DFT (PBEsol) run on Se1 Ti3 (Cmcm), (010) facet, t_film = 9.4 Å finished: surface energy γ = 2.17 J m-2
OFR2 run on Mo5 Sc1 (C2/m), (100) facet, t_film = 19.1 Å (remark: doubtful: it includes the strain energy of another functional's geometry) finished: surface energy γ = 3.16 J m-2